DFT results

Crystal, Symmetry, Method, Remark, Result
barium metaniobate (001) on top of monoclinic hafnium oxide (111), -, r2SCAN+rVV10 with HSE06 band edges, -, valence offset (film less substrate) -0.434 eV; conduction offset (film less substrate) -1.76 eV
P-1 In4Sn3O12(001) on I-42d CuGaS2(110), -, r2SCAN+rVV10 with HSE06 band edges, -, valence offset (film less substrate) -2.39 eV; conduction offset (film less substrate) -1.79 eV
dinickel silicide/germanium(111), -, r2SCAN with HSE06 band edges, -, electron barrier 0.543 eV; hole barrier 0.110 eV
"tungsten carbide (10-10)/silver thiophosphate (010) stack, lattice match 2", -, r2SCAN+rVV10, this method failed a lab check: work of separation, work of separation 1.07 J/m²
BaCa2O3 (barium calcium oxide), "P-3m1, no. 164", r²SCAN, -, net moment 0.00 μB per atom
Fm-3m Pb(111) on P63/mmc CaIn2P2(0001), -, r2SCAN+rVV10, -, shortest distance across 2.99 Å; interface dipole -0.978 eV
β-Ga2O3/β-(AlxGa1−x)2O3 (x = 0.375) heterojunction on a (−201) β-Ga2O3 substrate, -, a dielectric-dependent hybrid+SOC, -, electron barrier from the first layer into the second 0.594 eV; calculated first layer's gap 5.05 eV; calculated second layer's gap 5.73 eV
Y4C5(110)/magnesium fluoride (110) stack, -, r2SCAN+rVV10, -, shortest distance across 2.27 Å; interface dipole -0.0848 eV